Crystal  Space group  Case  Functional  Remark  Reduction in lattice thermal conductivity at 300 K [%]  Additional thermal resistivity at 300 K [m K/kW]
4H-silicon carbide  P6₃mc  interstitial platinum atom, 4H structure with 1e20 cm⁻³ charge-neutral defects, mean over crystal directions  HSE06 (partly with r2SCAN force constants) + T-matrix and Boltzmann transport  the same calculation in r2SCAN missed its lab check; from a small supercell, whose images affect the defect strongly  79  8.0
diamond-cubic germanium  -  nickel substitutional, defect conc. 1E20/cm³, charge 0  r2SCAN + T-matrix and Boltzmann transport  this method missed its lab check; rough, as its electronic state depends on the k-points  66  32
zinc-blende ZnTe  -  arsenic replacing tellurium, charge -1, defect conc. 1E20 cm-3, w/o free-carrier scattering  r2SCAN + T-matrix and Boltzmann transport  this method missed its lab check on dopants that give free carriers; the defect's scattering is probably a little low  10  6.2
ZnInGaO₄ (indium gallium zinc oxide)  R3m  rhenium replacing indium, orientationally averaged, ordered configuration, 1×10²⁰ cm⁻³ defects in the +1 charge state with 3 unpaired electrons each, without scattering by free carriers  PBEsol (partly with r2SCAN force constants) + T-matrix and Boltzmann transport  the same calculation in r2SCAN missed its lab check on dopants that give free carriers; the defect's scattering is probably a little low; leaves out scattering by the defect's spin or reorientation; the real, disordered material conducts heat much less well; probably a little high, from the phonon mesh  6.8  3.2